Simulation summary

r2SCAN, from the Fermi surface gives Ca5Hg3 (I4/mcm) a mean plasma frequency of 2.84 eV.
r2SCAN+rVV10, from the Fermi surface predicts that TaPtTe5 (Cmcm) has a mean plasma frequency of 3.06 eV.
r2SCAN+rVV10, from the Fermi surface gives LaLuBiO2 (No. 123) a mean plasma frequency of 4.58 eV.
r2SCAN, from the Fermi surface gives Ta6Cu4Ga3 (No. 62) a mean plasma frequency of 1.59 eV.